1. hexagonal lanthanum sesquioxide (#164), Hf substitutional on La, net charge +1, at the O lattice position having 4 La atoms 2.37 to 2.45 Å away: r2SCAN (remark: such values missed their lab check, which had only other elements) mean initial-state La 3d binding energy shift of 3 atoms at 2.6 Å from the defect centre, relative to the pristine crystal 0.08 eV, initial-state ΔE_B(La 3d), defective minus perfect crystal, for a single atom 4.2 Å from the defect centre (lower signed value of 2 site types there) 0.04 eV, initial-state chemical shift of the lanthanum 3d binding energy, referenced to the perfect lattice, for the atom with the higher value of 2 distinct kinds lying 4.2 Å from the centre of the defect 0.29 eV, mean initial-state La 3d binding energy shift of 4 atoms at 4.3 Å from the defect centre, relative to the pristine crystal 0.29 eV, La 3d binding energy shift relative to defect-free bulk in the initial-state approximation (single atom 5.4 Å from the defect centre) -0.13 eV